crystal	space group	case	functional	lowest optical phonon frequency at Γ (imaginary shown as negative) [1/cm]
CdZnSe2	P3m1	at 6 GPa	PET-MAD-S 1.6 (machine-learned potential)	30.18